Calculated properties

formula	symmetry	theory	density [g/cm³]	formation energy with respect to competing phases [meV per atom]	cohesive energy [eV atom⁻¹]
ZnGa2GeN4	Pmn2_1	DFT-r2SCAN	6.10	-1	4.27